We ran TM on CaSrBa2 (Pmmm) and found that its electronic DOS in a window of about ±0.2 eV centered on the Fermi energy is 1.261 states/eV per atom and its ⟨vF⟩ is 2.735 10⁵ m/s.
We ran HSE03 on Ti3AlC (Pm-3m) (+2.4% biaxial strain in the (001) plane) and found that its electronic DOS in a window of about ±0.2 eV centered on the Fermi energy is 0.544 states/eV per atom, its strain energy Es is 19.17 meV per atom and its mean in-plane stress σ∥ (positive = tensile) is 8.287 GPa.
When SnTi3 (Pm-3m) is calculated with r²SCAN, the lowest optical phonon frequency at Γ (imaginary shown as negative) is 161.8 cm⁻¹.
When Sc2ZnO (R3m) is calculated with HSE, the calculated band gap Eg is 0.0 eV.
When AlPtRuMo5 (Pmm2) is calculated with GGA-PBEsol, the volume per atom is 15 Å^3/atom.
When AgPd (Pm-3m) is calculated with PET-OMAD-S (machine-learned potential), the E_f is 0.0 eV atom⁻¹.
We ran HSE06+D3(BJ) on Y4Sb2S3 (P-3m1) (remark: without LO-TO splitting) and found that its highest optical phonon frequency at Γ is 277 cm⁻¹.
We ran r²SCAN on YSeO (Cmce) and found that its directional harmonic mean hole mass ⟨1/mh*⟩⁻¹ is 0.399 mₑ.
We ran LDA on La2RhPd (P4/mmm) and found that its E_f is -0.7 eV atom⁻¹.
We ran HSE12s on delta-Al3Pd2 (P-3m1) and found that its electronic DOS in a window of about ±0.2 eV centered on the Fermi energy is 0.208 states/eV per atom.
When MgSr2I6 (C2/m) is calculated with r²SCAN (remark: doubtful: it includes the strain energy of another functional's geometry), the E_f is -1.8 eV atom⁻¹.
When AlAuTe2 (I-42d) is calculated with PBEsol+SOC, the E_f is -0.2 eV atom⁻¹.
When ZrIrCoAl (F-43m) (+2.4% biaxial strain in the (001) plane, other dimensions held) is calculated with GGA-PBEsol (remark: without LO-TO splitting), the highest optical phonon frequency at Γ is 275 cm⁻¹.
We ran r²SCAN on AgCd3Ba2 (R-3m) and found that its product of resistivity and electron mean free path along the c direction is 17.84 10⁻¹⁶ Ω m².
When NiNb4 (Fmmm) (at 8 GPa) is calculated with GGA-PBEsol (remark: without LO-TO splitting), the highest optical phonon frequency at Γ is 269 cm⁻¹.
We ran LDA on MoSrF6 (C2/m) and found that its electronic DOS in a window of about ±0.2 eV centered on the Fermi energy is 0.936 states/eV per atom, its degree of spin polarisation around EF is 100 % and its largest atomic spin magnetic moment is 1.628 Bohr magnetons.
When MoLaNAs (P4/nmm) is calculated with GGA-PBEsol, the electronic DOS in a window of about ±0.2 eV centered on the Fermi energy is 0.625 states/eV per atom.
When tin(IV) sulfide (SnS2) (Fd-3m) (+3.6% shear strain between [001] and [110]) is calculated with r²SCAN, the ⟨dNN⟩ is 2.572 Å, the minimum distance from Sn to its nearest neighbors is 2.563 Å and the longest Sn bond length in the first coordination shell is 2.594 Å.
When SrBaCl4 (P4/nmm) (2 + 2 superlattice) is calculated with HSE, the calculated band gap Eg is 6.5 eV.
We ran GGA-PBEsol on Cu2V2C (R-3m) (on the lattice of V2Pd2C) and found that its electronic DOS in a window of about ±0.2 eV centered on the Fermi energy is 0.831 states/eV per atom, its direction-averaged ωp is 3.535 eV, its in-plane Drude plasma frequency is 3.612 eV, its c-axis unscreened plasma energy is 3.377 eV, its ρ × λ (directional average) is 10.67 10⁻¹⁶ Ω m² and its ab-plane ρ × λ is 9.813 10⁻¹⁶ Ω m².
When Ni4PtMn (Cmmm) (+0.75% uniaxial strain along [100]) is calculated with SevenNet-l3i5 (machine-learned potential), the volume per atom is 12 Å^3/atom.
We ran DD-r²SCANH on PtNa2I2Br4 (P-1) and found that its calculated band gap Eg is 2.5 eV.
We ran r²SCAN on TaNb2Mn (Immm) (on the lattice of HfNb2Mn) (remark: without LO-TO splitting) and found that its highest optical phonon frequency at Γ is 256 cm⁻¹.
We ran PET-OMat-S (machine-learned potential) on D022 VAl3 (I4/mmm) (+4.5% shear strain between [100] and [001]) and found that its strain energy Es is 8.875 meV per atom and its shearing stress (τ) is 4.321 GPa.
We ran MVS on YBS3 (C2/m) (+2.25% biaxial strain in the (001) plane, other dimensions held) and found that its calculated band gap Eg is 2.1 eV.
We ran rev-vdW-DF2 on SnAlTi4 (C2/m) and found that its electronic DOS in a window of about ±0.2 eV centered on the Fermi energy is 0.807 states/eV per atom.
We ran GGA-PBEsol on ZnPb2SeS2 (C2/c) (remark: doubtful) and found that its electron band mass is 0.26 mₑ.
We ran DD-r²SCANH on Cd2AuAgCs2Se4 (C2/m) and found that its calculated band gap Eg is 3.3 eV.
When Mo3TiV2C6 (P3m1) is calculated with LDA, the electronic DOS in a window of about ±0.4 eV centered on the Fermi energy is 0.545 states/eV per atom.
When Cu5AgSi (P4/mmm) is calculated with optB88-vdW, the E_f is 0.1 eV atom⁻¹.
When ZnCd3Te4 (Amm2) is calculated with HSE, the lowest optical phonon frequency at Γ (imaginary shown as negative) is 31.97 cm⁻¹.
We ran mBEEF on SrH2CdO2Cl2 (P3m1) and found that its electron band mass is 0.54 mₑ.